DFT results

Compound  Space group  Case  Theory  Density of states within about 0.2 eV of the Fermi level [states/eV per atom]
(10-10) Ti2NbRu6Al3 surface  No. 164  3.7 Å thick film  r2SCAN+SOC  0.831
VRh2Pt  Ama2  -  HISS  0.532
Pt8Ag  P-31m  (10-10) surface, 8.3 Å film  HSE06  1.004
HfTi2Ga2  P4/mbm  (100) surface, 3.6 Å film  SG4  1.456
Sc2SbSe  Pmmn  (001) surface, 6.9 Å film  v2-sregTM  0.547
(100) Sc4RuCo surface  No. 97  12.5 Å thick film  HSE06  0.555
NbIr4Al5  P4/mmm  (110) surface, 8.4 Å film  r2SCAN  0.404
(110) Y8Zn2In surface  No. 12  9.6 Å thick film  HSE06  0.897